Formula  Symmetry  System  Functional  Theoretical bandgap energy [eV]  expt.
FeHfGe  P4/nmm  (100) facet, 9.6 Å thick  r²SCAN  0.00  -
Ti3AlN  R-3m  -  HSE  0.00  -
YLa<sub>5</sub>C<sub>3</sub>Se<sub>3</sub>  Cm  -  HSE  0.70  -
Fe<sub>3</sub>V<sub>2</sub>Si  P6<sub>3</sub>/mmc  -  vdW-DF2  0.00  -
fcc Ir  Fm-3m  (311) facet, 10.4 Å thick  HSE  0.00  bulk Ir (fcc, Fm-3m): band gap = 0 eV (a metal, no gap)
Pd<sub>3</sub>NbZr<sub>4</sub>  -  thin (110)-oriented layer, approx. thickness 7 Å, Pt instead of the outermost Pd  GGA-PBEsol  0.00  -
Rh<sub>3</sub>HfGe<sub>2</sub>  P6<sub>3</sub>/mmc  (10-10) facet, 3.7 Å thick  HSE  0.00  -
In<sub>3</sub>Rh<sub>2</sub>La<sub>3</sub>  C2/m  -  HSE  0.00  -
RuB  Immm  (100) facet, 5.8 Å thick  r²SCAN  0.00  -
Ta<sub>3</sub>C<sub>2</sub>  R-3m  (11-20) facet, 6.2 Å thick  HSE  0.00  -
Mg<sub>4</sub>K<sub>2</sub>Cs<sub>2</sub>SbAs<sub>3</sub>  I4mm  -  GGA-PBEsol  0.99  -
CuV2F12  P-1  -  HSE06+D3(BJ)  3.56  -
rhombohedral As<sub>2</sub>Te<sub>3</sub>  -  free-standing 2D crystal, 3L  HSE06+D3  0.63  bulk As2Te3 (amorphous): optical gap = 0.83 eV (300 K, liquid quenched)
GaIrYLa  Amm2  -  BEEF-vdW  0.00  -
HgIn4As4Se  R3m  (11-20) surface, 6.5 Å film  r²SCAN  0.92  -
CoRu<sub>4</sub>Hf<sub>5</sub>  P4/mmm  -  HSE  0.00  -